Simulation summary

formula & space group & case & functional & result \\
\hline
Ba₂O₆TiZr & P4/mmm & - & r2SCAN & electron effective mass 0.67 m_e \\
AlGaInN₃ & P3m1 & - & PW91 & average volume per atom 12.9 A^3/atom \\
Ba3SrNb2O9 & P-3m1 & +3% biaxial strain in the (0001) plane, other dimensions held & LDA & hole conductivity effective mass (directional harmonic mean) 1.698 m_e; strain energy E_s 23.99 meV atom⁻¹; average in-plane stress (tensile positive) 7.913 GPa \\
C₆MnNi₂₀Sc₂ & Fm3̄m & - & PBE & maximum local spin moment 3.330 Bohr magnetons \\